Computed values

Compound & Symmetry & System & Functional & Remark & Result \\
\hline
Ca$_3$Zn$_2$Ga$_9$ & No. 12 & Ta on the Ca site (12-fold site), substitution level 1/6 & r2SCAN & - & substitution energy 3.31 eV \\
BaMgPdAl & No. 160 & - & r2SCAN & - & density of states within about 0.2 eV of the Fermi level 0.711 states/eV per atom; mean Fermi velocity 4.641 10⁵ m/s \\
ZnInSn & No. 216 & - & r2SCAN & - & lattice constant a 6.614 Å; density 6.862 g/cm³; mean distance to the nearest neighbour 2.864 Å; shortest distance between two atoms 2.864 Å \\
Au4InSi & P-1 & (100) surface, 13.4 Å film & HSE06 & - & calculated band gap 0.00 eV \\
CsAgBiCl$_6$ & No. 5 & - & HSE06 & doubtful: the average over energy may be far from the value at the Fermi level itself, and can even change the other way & density of states within about 0.2 eV of the Fermi level 0.590 states/eV per atom \\
BiLi$_{2}$RbCl$_{6}$ & R$\bar{3}$ & Sb$_{Bi}$, 1 in 4 & HSE06 & - & calculated widest gap near the Fermi level 4.201 eV; calculated gap between filled and empty levels 4.201 eV \\
In3S4 & I41/amd & Cd substituting for In (6-fold site), 1 in 12 & r2SCAN & - & mean distance from the doped site to its 6 nearest neighbours 2.707 Å; change in volume per atom -0.613 % \\
Pd$_2$Ge & No. 157 & Al on the Ge site (site 2 of 2), substitution level 1/9 & r2SCAN & - & lattice constant a 6.691 Å; lattice constant c 3.482 Å; mean distance from the doped site to its 9 nearest neighbours 2.609 Å; change in volume per atom -0.226 % \\
RbTlI$_2$ & No. 160 & - & TASK & - & electron effective mass 0.54 m_e \\
Pt$_3$Pd$_2$(110) surface & No. 139 & 7.8 Å thick film & EAM (force field) & - & surface energy 2.06 J/m2 \\
LaCrF$_6$ & No. 225 & neutral Cu at an interstitial site, 32-atom cell, chemical potentials of the pure elements & r2SCAN+rVV10 & - & formation energy 3.62 eV \\
copper nitride (Cu$_3$N) & No. 221 & Cr on the Cu site, 8.33% Cr-doped & r2SCAN+SOC & doubtful: differences from other cells or methods may come from unequal k-meshes, smearings or other settings & largest spin moment on one atom 3.949 μB \\